Simulation summary

YCuBC (P4/nmm) by SevenNet-0 (machine-learned potential) -> lowest optical-branch frequency at the BZ center (negative for an imaginary mode) 104.9 cm^-1
TaSi2 (P3212, trigonal), substitutional W impurity at the Si site, 1 in 18 by DFT (LDA) -> density of electronic states g(E) within roughly 0.4 eV on either side of the Fermi level 0.346 states/eV per atom
Ti2WCu4Al (P21/m, monoclinic), (010) face, 8.4 Å film by PET-OMat-S (machine-learned potential) -> surface energy 2.0 J/m^2
Fe2Co (P-6m2, hexagonal) by DFT-HSE06 (remark: doubtful: a missing or small moment may come from starting with too little spin, or none) -> density of electronic states g(E) within roughly 0.2 eV on either side of the Fermi level 0.889 states/eV per atom
HfTaS2Se2 (C2/m) by rVV10 (remark: without LO-TO splitting) -> highest phonon wavenumber at q = 0 (without LO–TO splitting) 314 cm^-1
Ca2ZnO3 (Immm, orthorhombic), (100) face, 9.7 Å film by r2SCAN+D3(BJ)-ATM -> electron affinity 2.0 eV
TaNb2, (001)-oriented slab, about 10 Å thick, with Hf for the outermost Nb by DFT-HSE06 (remark: doubtful) -> density of electronic states g(E) within roughly 0.2 eV on either side of the Fermi level 1.053 states/eV per atom
NbW3Al2N6 (R3) by DFT-r2SCAN -> density of electronic states g(E) within roughly 0.4 eV on either side of the Fermi level 0.379 states/eV per atom